Calculated properties

With r²SCAN+rVV10, we obtain for C22H18Cl4O4 (C2/m) a mean C Bader volume of 8.7 Å^3, a mean H Bader volume of 6.1 Å^3, a mean O Bader volume of 15.4 Å^3 and a mean Cl Bader volume of 28.8 Å^3.
Calculations on Bi4Se2S (R-3m) with r²SCAN+rVV10 yield a mean Bi Bader volume of 29.6 Å^3, a mean Se Bader volume of 32.2 Å^3 and a mean S Bader volume of 26.6 Å^3.
With DFT (r2SCAN), we obtain for Y2ZnS4 (Fd-3m) a mean Y Bader volume of 14.2 Å^3, a mean Zn Bader volume of 14.3 Å^3 and a mean S Bader volume of 30.6 Å^3.
Calculations on Ba2MnPuO6 (barium manganese plutonium oxide) (Fm-3m) with r²SCAN+U yield a mean Ba Bader volume of 21.9 Å^3, a mean Mn Bader volume of 6.9 Å^3, a mean Pu Bader volume of 15.0 Å^3 and a mean O Bader volume of 12.7 Å^3.
Calculations on La12AlSi5 (lanthanum aluminum silicide) (Immm) with DFT (r2SCAN) yield a mean La Bader volume of 29.5 Å^3, a mean Al Bader volume of 43.1 Å^3 and a mean Si Bader volume of 30.1 Å^3.
With r²SCAN+rVV10, we obtain for BaLaAlSe4 (barium lanthanum aluminum selenide) (P21/m) a mean Ba Bader volume of 27.8 Å^3, a mean La Bader volume of 22.2 Å^3, a mean Al Bader volume of 5.6 Å^3 and a mean Se Bader volume of 36.5 Å^3.
With DFT (r2SCAN), we obtain for YPd6Ge4 (yttrium palladium germanide) (P-6m2) a mean Y Bader volume of 15.4 Å^3, a mean Pd Bader volume of 17.4 Å^3 and a mean Ge Bader volume of 15.0 Å^3.
With r²SCAN+rVV10, we obtain for TaRu2Te6 (C2/m) a mean Ru Bader volume of 16.6 Å^3, a mean Ta Bader volume of 15.2 Å^3 and a mean Te Bader volume of 30.9 Å^3.
Calculations on SrAg2Te2 (strontium silver telluride) (Pnma) with r²SCAN+rVV10 yield a mean Ag Bader volume of 21.6 Å^3, a mean Sr Bader volume of 21.3 Å^3 and a mean Te Bader volume of 38.5 Å^3.
Calculations on Cu4ScS4 (copper scandium sulfide) (I-42m) with DFT (r2SCAN) yield a mean Cu Bader volume of 14.0 Å^3, a mean Sc Bader volume of 9.9 Å^3 and a mean S Bader volume of 23.7 Å^3.
Calculations on FeCoIr2Be2Si2 (P-4m2) with DFT (r2SCAN) yield a mean Fe Bader volume of 11.3 Å^3, a mean Co Bader volume of 11.3 Å^3, a mean Ir Bader volume of 21.8 Å^3, a mean Be Bader volume of 1.9 Å^3 and a mean Si Bader volume of 7.9 Å^3.
With DFT (r2SCAN), we obtain for Y5RuAg2 intermetallic (Pbam) a mean Y Bader volume of 18.8 Å^3, a mean Ru Bader volume of 39.0 Å^3 and a mean Ag Bader volume of 35.9 Å^3.
Calculations on Ba2Mn2TiSi2O9(PO4) (P-1) with r²SCAN+U yield a mean Ba Bader volume of 23.4 Å^3, a mean Mn Bader volume of 10.0 Å^3, a mean Ti Bader volume of 7.6 Å^3, a mean Si Bader volume of 2.8 Å^3, a mean P Bader volume of 2.8 Å^3 and a mean O Bader volume of 15.1 Å^3.
With DFT (r2SCAN), we obtain for CsKTl2F4 (cesium potassium thallium fluoride) (P2/m) a mean Cs Bader volume of 32.7 Å^3, a mean K Bader volume of 20.5 Å^3, a mean Tl Bader volume of 29.4 Å^3 and a mean F Bader volume of 16.7 Å^3.
Calculations on Rb3AcPu2Te6 (rubidium actinium plutonium telluride) (C2/m) with r²SCAN+rVV10 yield a mean Rb Bader volume of 30.3 Å^3, a mean Ac Bader volume of 27.5 Å^3, a mean Pu Bader volume of 23.9 Å^3 and a mean Te Bader volume of 52.4 Å^3.
Calculations on Rb2Zn3BeF12 (rubidium zinc beryllium fluoride) (R-3m) with DFT (r2SCAN) yield a mean Rb Bader volume of 27.9 Å^3, a mean Zn Bader volume of 7.5 Å^3, a mean Be Bader volume of 1.4 Å^3 and a mean F Bader volume of 13.8 Å^3.
Calculations on NbVMo2 intermetallic (Pmma) with DFT (r2SCAN) yield a mean Nb Bader volume of 14.8 Å^3, a mean V Bader volume of 11.1 Å^3 and a mean Mo Bader volume of 18.1 Å^3.
With r²SCAN+U, we obtain for AgMo2O2(PO4)(P2O7) (P21/c) a mean Ag Bader volume of 19.8 Å^3, a mean Mo Bader volume of 9.9 Å^3, a mean P Bader volume of 2.8 Å^3 and a mean O Bader volume of 15.4 Å^3.
With DFT (r2SCAN), we obtain for ZrPtZn2 intermetallic (F-43m) a mean Zr Bader volume of 13.3 Å^3, a mean Pt Bader volume of 23.4 Å^3 and a mean Zn Bader volume of 14.0 Å^3.
Calculations on K2PbSnTe4 (potassium lead tin telluride) (I-42m) with r²SCAN+rVV10 yield a mean K Bader volume of 21.9 Å^3, a mean Pb Bader volume of 30.4 Å^3, a mean Sn Bader volume of 24.4 Å^3 and a mean Te Bader volume of 46.1 Å^3.
With DFT (r2SCAN), we obtain for La3Pd4Ag2 (C2/m) a mean La Bader volume of 22.2 Å^3, a mean Pd Bader volume of 23.8 Å^3 and a mean Ag Bader volume of 22.4 Å^3.
Calculations on TiPt5 intermetallic (Cmmm) with DFT (r2SCAN) yield a mean Ti Bader volume of 8.6 Å^3 and a mean Pt Bader volume of 16.5 Å^3.
With r²SCAN+rVV10, we obtain for Cs2ZnSiS4 (Fddd) a mean Cs Bader volume of 38.6 Å^3, a mean Zn Bader volume of 13.0 Å^3, a mean Si Bader volume of 5.6 Å^3 and a mean S Bader volume of 34.8 Å^3.
Calculations on RaAlSi5O2N7 (P1) with DFT (r2SCAN) yield a mean Ra Bader volume of 29.2 Å^3, a mean Al Bader volume of 3.6 Å^3, a mean Si Bader volume of 3.1 Å^3, a mean O Bader volume of 15.5 Å^3 and a mean N Bader volume of 16.7 Å^3.